formula & symmetry & theory & electronic density of states near the Fermi level (within about 0.4 eV) [states/eV per atom] \\
\hline
tetragonal Hf$_{2}$ZrCN$_{2}$ & I4/mmm, tetragonal & GGA-PBEsol & 0.235 \\